Computed values

KRbCd₂O₃ (R3̄m) by MACE-MPA-0 (machine-learned potential) → second-order elastic constant C11 50.44 GPa, second-order elastic constant C12 37.48 GPa, second-order elastic constant C13 -0.75 GPa, second-order elastic constant C33 23.91 GPa, second-order elastic constant C44 0.78 GPa
CrTi4NbN6 (P-3m1), +1% uniaxial strain along [0001] by DFT-LDA → net spin moment 0.17 μB per atom